Simulation summary

With ωB97M-V//ωB97X-D3(BJ), we obtain for the formation of IrCl2 and HCl from IrCl3 and a free H atom via gas-phase abstraction (remark: this method missed its lab check on activation energies; strong spin-orbit coupling is left out) an enthalpy of activation at 298 K relative to the separated reactants on the quartet path of -159.2 kJ/mol.
Calculations on HfO2:Gd,Nb (6.25 and 6.25 cat%, respectively) in the monoclinic P21/c phase (unstressed, disorder represented by a single Hf28Gd2Nb2O64 quasirandom cell) with r2SCAN+rVV10 (remark: not checked against measurements) yield a one third of the trace of the optical dielectric tensor of 4.69.
Calculations on As_{Si}-C_{i} in 4H-silicon carbide (4H polytype, charge -1, on the Si site with 4 C at 1.89 to 1.90 Å, atom: As with 4 C at 1.74 to 1.94 Å, part of the defect) with r2SCAN ΔSCF (remark: such values missed their lab check) yield an As 3d core-level shift with respect to As_Si in the +1 charge state of -1.91 eV, an initial-state term of ΔE_B(As 3d) (reference: As on the Si site, defect charge +1) of -1.78 eV and a final-state screening term in ΔE_B(As 3d) relative to As_Si(q = +1) of -0.13 eV.
With r2SCAN+rVV10, we obtain for Ce-doped tetragonal HfO2 (P42/nmc) with 6.25% of the cation sites substituted (epitaxially strained to the (111) plane of the polar phase at +3% biaxial strain, in its own lowest-energy orientation, single Hf30Ce2O64 SQS) (remark: the tetragonal cell is distorted, and is tetragonal only on average) a cell volume divided by the number of cation sites of 34.22 Å3 and a (σ_xx + σ_yy)/2 with z along the plane normal, tensile positive of 4.7 GPa.